Calculated properties

crystal & case & functional & remark & added thermal resistivity at 300 K [m K/kW] \\
\hline
beta-Si$_3$N$_4$ & Se incorporated on the N sublattice, N 2c site on the threefold axis, +1 charge state, free-carrier scattering neglected, defect concentration 1 × 10²⁰ cm⁻³, directionally averaged & r²SCAN + T-matrix and Boltzmann transport & this method missed its lab check on dopants that give free carriers; the defect's scattering is probably a little low; this method makes the pure crystal's conductivity far too high & 6.7 \\